TiNiGe2 [Pmn21] was studied in DFT-PBEsol, where its cell volume per atom equals 14 Å3/atom.